DFT (PBEsol) gives a neutral N vacancy in Ga3NAs2 [C2221] (24-atom cell, from the pure elements) (remark: doubtful: it relaxed to a cell whose proportions differ from the given one's by over 8%) an energy of formation of 1.99 eV.
vdW-DF-C09 gives neutral Nb on the Ru site in NbRuO4 [#166] (24-atom cell, from the pure elements) (remark: doubtful: it includes the strain energy of another functional's geometry) an energy of formation of -4.77 eV.
DFT (PBEsol) gives a neutral missing W atom in CrWNb2C2 [#99] (24-atom cell, from the pure elements) an energy of formation of 3.21 eV.
MACE-MPA-0 (machine-learned potential) gives neutral As on the Pd site (12-fold site) in Pd5ZrAs [#123] (28-atom cell, from the pure elements) an energy of formation of 1.12 eV.